Computed values

Q: What does r²SCAN give for scandium monocarbide [Pmmn]?
A: The electrical resistivity at 300 K is 81.2 uOhm cm.
In the lab, ScC (cubic, Fm-3m) shows a resistivity of 274 μΩ cm.